formula & space group & case & theory & result \\
\hline
BaSrZnP2 & Cmc21 & - & HSE06 & calculated band gap 1.4 eV \\
Cu15In4 & P4/mmm & platinum replacing copper (site 2 of 6), dopant: Pt, 6.67% & r2SCAN & average nearest-neighbor distance at the 12-coordinate dopant site 2.734 angstrom; relative variation of the volume per atom 1.413 % \\